Ge3SiO8 (P3221); r²SCAN; number of electrons in occupied 2p states per O atom 5.1; barycentre of the filled part of the O 2p band referenced to the valence band edge Ev -2.10 eV